Computed values

| crystal | system | method | remark | core-level F 1s binding-energy shift (relative to F bonded to Mo in gaseous MoF6) [eV] |
|---|---|---|---|---|
| hydroxylated wurtzite ZnO(10-10) (OH_t 3.0 nm⁻², OH_br 3.0 nm⁻², H2O 3.0 nm⁻²) | F atom (in F6Mo; bonded to Mo; one of 3 alike) of reacted MoF6 (turned into F6MoO (with O from the slab, on Zn)), surface coverage 0.75 nm⁻² | HSE06 ΔSCF on r2SCAN+rVV10 geometries | not checked against measurements; other products may be lower | -3.93 |